Q: What does r2SCAN ΔSCF on r2SCAN+rVV10 geometries give for a surface Hf atom (bonded to 5 O and F, and to F of the adsorbate; 3.1 Å below the adsorbate-free surface's top heavy atom) beside intact adsorbed BF3 on amorphous HfO$_2$ with 6.7 F atoms/nm² (coverage 0.84 per nm²) (remark: its lab check passed, but had no case like this; one small patch, and a learned potential made the glass; the surface is metastable, as it has a lower form; its calibration, in a metal, may not carry over; less sure for a transition metal in a compound)?
A: The core-level Hf 4f7/2 binding energy (from the vacuum level of the adsorbate-free surface, calibrated to one measured line) is 22.79 eV.